Calculated properties

| formula | symmetry | method | result | experiment |
|---|---|---|---|---|
| L12 ZrAl3 | - | DFT-PBE | calculated band gap 0.00 eV | ZrAl3 (tetragonal, I4/mmm): band gap = 0 eV (a metal, no gap) |
| CsFe(CN)3 | R3m | DFT-r2SCAN | formation energy -0.22 eV/atom | - |
| TiMoF6 | P2_1/c | DFT-r2SCAN | lead of the best altermagnetic order over the best other 0.0 meV per magnetic atom; mean altermagnetic splitting 0.013 eV; largest altermagnetic splitting 0.06 eV | - |
| Sr2ZrReO6 | I4/m | DFT-r2SCAN | formation energy -2.95 eV/atom | - |
| NaMn2F5 | Cmcm | r2SCAN+U | largest atomic moment 4.20 μB; magnetisation 0.00 T; lead of parallel spins over the best other order -8 meV per magnetic atom | - |
| Cs3CoO3(O2) | Imma | r2SCAN+U | density 3.77 g/cm³; energy above competing phases 33 meV/atom | - |
| Eu2Zn2P3 | C2/m | DFT-PBE | density 6.03 g/cm³; energy above competing phases -3 meV/atom; cohesive energy 3.24 eV/atom; states at Fermi level 0.24 per eV per atom | - |
| Hf6Ta4Co7 | I4/mmm | DFT-r2SCAN | volume 16.1 Å³/atom | - |
| RbAgUSe3 | Cmcm | DFT-PBE | largest atomic moment 2.01 μB; magnetisation 0.00 T; size of the spin polarisation at Fermi level 0.0 %; lead of parallel spins over the best other order -9 meV per magnetic atom | - |
| Cs4Na5Sb3 | P-43m | r2SCAN+rVV10 | calculated band gap 0.22 eV | - |
| La2CuAgSb4 | P-4m2 | DFT-r2SCAN | bulk modulus 67 GPa | - |
| Ni2PdO3 | P-3m1 | DFT-r2SCAN | largest atomic moment 1.51 μB; magnetisation 0.00 T | - |